| Crystal | Space group | System | Functional | Remark | Result |
|---|---|---|---|---|---|
| Sr2SI2 | R-3m | - | rVV10 | - | softest optical mode frequency at q = 0 (negative if unstable) 46.90 cm-1 |
| Ti2Ag3 | C2/m | - | PBEsol | without LO-TO splitting | top zone-centre optical mode 223 cm-1 |
| Ti$_4$C$_5$ | I4/m | - | MACE-MPA-0 (machine-learned potential) | - | softest optical mode frequency at q = 0 (negative if unstable) 228.4 cm-1 |
| Sc$_2$S | P4/nmm | -0.75% biaxial strain in the (100) plane | HSE06 | without LO-TO splitting | top zone-centre optical mode 355 cm-1 |